* zinc-blende SZn in F4̄3m, no. 216, Ti_Zn defect: r2SCAN d_min(Ti–S), q = +1 2.38 Å, Ti dopant offset from the lattice site at q = +1 0.06 Å, d_min(Ti–S), q = 0 2.44 Å, Ti dopant offset from the lattice site at q = 0 0.02 Å